Simulation summary

splitting of adsorbed H2 into 2 hydrogen adatoms on the (211) surface of rhodium precovered with 2.2 ethylcyclopentadienyl ligands per square nanometer, 1.78 nm² surface supercell
functional: rev-vdW-DF2
remark: not checked against measurements; it may split as it lands; the search may have missed a lower arrangement of the layer
surface reaction energy ΔE, each adsorbate in its own cell: -0.88 eV

Si(100)-(2×1):H,OH (one of each per dimer, OH at the same end of every dimer in a row), band of the Hf-Cl stretch of Cl bonded to Hf (3 modes per cell) at the reacting site before the step O-H* + O-HfCl3* → (O)2HfCl2* + HCl (earlier: HfCl4 binds at O-H and loses Cl as HCl), 1.2 nm² supercell
functional: r²SCAN+rVV10
position of the band's lowest-lying mode in the harmonic approximation: 349 cm-1
harmonic wave number of the uppermost mode in the band: 375 cm-1
harmonic vibrational frequency for an electric field normal to the surface: 370 cm-1
harmonic vibrational frequency (E ∥ surface): 364 cm-1

wurtzite-structure ZnS with 50% of its cation sites occupied by Cd, zero stress, one Zn24Cd24S48 special quasirandom structure (SQS), single-domain
functional: PBEsol
remark: not checked against measurements
film piezoelectric modulus d33,f under substrate clamping, along c: 2.72 pm/V

ordered In0.5Al0.5P (P-4m2, No. 115), sodium atom occupying an indium lattice site (NaIn)
functional: r²SCAN with HSE06 band edges
remark: such peaks were too low in GaN
peak photon energy emitted if electron capture by the -1 charge state is radiative: 1.09 eV